First-principles data

r2SCAN gives ZrCuAgZn [F4̄3m] a nearest neighbours (Cu–Zn) of 2.76 Å, a nearest neighbours (Zr–Ag) of 2.76 Å and a nearest neighbours (Zr–Cu) of 2.76 Å. r2SCAN gives Ba2Zn4SnGe3 [P-4m2] a nearest neighbours (Zn–Ge) of 2.54 Å, a nearest neighbours (Zn–Sn) of 2.74 Å and a nearest neighbours (Ba–Zn) of 3.44 Å. r2SCAN gives PuGe₃ [Pm3̄m] a nearest neighbours (Pu–Ge) of 3.01 Å. r²SCAN+rVV10 gives FrEuMnSe₃ [Cmcm] a nearest neighbours (Mn–Se) of 2.46 Å, a nearest neighbours (Eu–Se) of 2.94 Å and a nearest neighbours (Fr–Se) of 3.71 Å. r2SCAN gives La₂In₂Sn [Cmcm] a nearest neighbours (In–In) of 2.74 Å, a nearest neighbours (In–Sn) of 2.86 Å, a nearest neighbours (La–Sn) of 3.35 Å and a nearest neighbours (La–In) of 3.43 Å. r2SCAN gives Ba₂Pd₆SnSb [C2/m] a nearest neighbours (Pd–Sb) of 2.63 Å, a nearest neighbours (Pd–Sn) of 2.64 Å and a nearest neighbours (Ba–Pd) of 3.29 Å. r2SCAN predicts that beta-Dy₂B₄O₉ has a nearest neighbours (B–O) of 1.36 Å and a nearest neighbours (Dy–O) of 2.25 Å. r2SCAN gives Sc₄Ir₂Cu [R3̄m] a nearest neighbours (Sc–Ir) of 2.73 Å and a nearest neighbours (Sc–Cu) of 2.80 Å. r²SCAN+U+rVV10 gives C₄H₁₇MnN₃O₁₀S [P1̄] a nearest neighbours (H–O) of 0.98 Å, a nearest neighbours (N–H) of 1.01 Å, a nearest neighbours (H–C) of 1.08 Å, a nearest neighbours (N–C) of 1.32 Å, a nearest neighbours (O–S) of 1.48 Å and a nearest neighbours (Mn–O) of 2.13 Å. r2SCAN predicts that Ra₂PbF₆ [Immm] has a nearest neighbours (Pb–F) of 2.58 Å and a nearest neighbours (Ra–F) of 2.74 Å. r²SCAN+rVV10 predicts that Cs5Cu3I2Cl6 [Cmcm] has a nearest neighbours (Cu–Cl) of 2.27 Å, a nearest neighbours (Cu–I) of 2.69 Å and a nearest neighbours (Cs–Cl) of 3.40 Å. r2SCAN gives Ni₃Zn₇ [C2/m] a nearest neighbours (Ni–Zn) of 2.51 Å and a nearest neighbours (Zn–Zn) of 2.56 Å. r2SCAN gives LaY [Pmmn] a nearest neighbours (Y–Y) of 3.66 Å and a nearest neighbours (La–La) of 3.67 Å. r2SCAN predicts that KSb₃O₄Br₂ [Amm2] has a nearest neighbours (Sb–O) of 2.10 Å, a nearest neighbours (K–O) of 2.75 Å and a nearest neighbours (K–Br) of 3.18 Å. r²SCAN+rVV10 predicts that Rb₂CdPH [P2₁/m] has a nearest neighbours (Cd–H) of 1.90 Å, a nearest neighbours (Cd–P) of 2.52 Å and a nearest neighbours (Rb–H) of 2.88 Å. r2SCAN gives Ca₃Mg₂Zn [P4/mmm] a nearest neighbours (Ca–Zn) of 3.19 Å and a nearest neighbours (Ca–Mg) of 3.43 Å. r2SCAN gives TbY₃S₆ [P2₁/m] a nearest neighbours (Y–S) of 2.66 Å and a nearest neighbours (Tb–S) of 2.81 Å. r2SCAN gives Mo₂RhPt₆ [C2/m] a nearest neighbours (Pt–Pt) of 2.70 Å, a nearest neighbours (Rh–Pt) of 2.70 Å and a nearest neighbours (Mo–Pt) of 2.71 Å. r2SCAN predicts that CsHg₂(NO₃)₂ [P1̄] has a nearest neighbours (N–O) of 1.24 Å, a nearest neighbours (Hg–O) of 2.60 Å and a nearest neighbours (Cs–O) of 3.09 Å. r2SCAN gives LiErP₄O₁₂ [C2/c] a nearest neighbours (P–O) of 1.49 Å, a nearest neighbours (Li–O) of 1.97 Å and a nearest neighbours (Er–O) of 2.25 Å. r²SCAN+rVV10 predicts that C₁₉H₁₁Cl₂CuN₃OS₂ [P1̄] has a nearest neighbours (C–H) of 1.08 Å, a nearest neighbours (C–N) of 1.33 Å, a nearest neighbours (C–O) of 1.36 Å, a nearest neighbours (C–C) of 1.37 Å, a nearest neighbours (C–S) of 1.71 Å and a nearest neighbours (Cu–N) of 1.96 Å. r2SCAN gives CaNi₂Ga₉ [P6/mmm] a nearest neighbours (Ni–Ga) of 2.27 Å and a nearest neighbours (Ca–Ga) of 3.38 Å. r2SCAN gives NaAuIn₂ [Cmcm] a nearest neighbours (Au–In) of 2.82 Å and a nearest neighbours (Na–Au) of 2.98 Å. r²SCAN+U predicts that K₂Cu(SeO₃)₂ [C2/m] has a nearest neighbours (Se–O) of 1.67 Å, a nearest neighbours (Cu–O) of 1.99 Å and a nearest neighbours (K–O) of 2.71 Å. r²SCAN+rVV10 predicts that CuInIBr₃ [P1] has a nearest neighbours (Cu–Br) of 2.44 Å, a nearest neighbours (In–Br) of 2.55 Å and a nearest neighbours (Cu–I) of 2.56 Å. r2SCAN predicts that Mg₃Hf₂ZrN₆ [C2/m] has a nearest neighbours (Hf–N) of 2.20 Å, a nearest neighbours (Zr–N) of 2.22 Å and a nearest neighbours (Mg–N) of 2.27 Å. r2SCAN gives Ca₇Al₃N₂ [Cmmm] a nearest neighbours (Ca–N) of 2.31 Å, a nearest neighbours (Al–Al) of 2.87 Å and a nearest neighbours (Ca–Al) of 3.21 Å. r²SCAN+rVV10 predicts that C₆H₁₆F₂N₄O₂ [P1] has a nearest neighbours (H–N) of 1.01 Å, a nearest neighbours (H–F) of 1.07 Å, a nearest neighbours (C–H) of 1.09 Å, a nearest neighbours (C–O) of 1.25 Å and a nearest neighbours (C–N) of 1.33 Å. r2SCAN gives Ba₃CeNp₂O₉ [P3̄m1] a nearest neighbours (Np–O) of 2.21 Å, a nearest neighbours (Ce–O) of 2.23 Å and a nearest neighbours (Ba–O) of 3.12 Å. r2SCAN predicts that TaPd₁₂Sn₃ [P4/mmm] has a nearest neighbours (Pd–Pd) of 2.74 Å, a nearest neighbours (Ta–Pd) of 2.74 Å and a nearest neighbours (Pd–Sn) of 2.78 Å. r2SCAN gives SrLaAg₁₀ [Pmmm] a nearest neighbours (Ag–Ag) of 2.80 Å, a nearest neighbours (La–Ag) of 3.25 Å and a nearest neighbours (Sr–Ag) of 3.28 Å. r2SCAN predicts that Pd4AuSe8 [F-43m] has a nearest neighbours (Pd–Se) of 2.51 Å and a nearest neighbours (Au–Se) of 2.54 Å.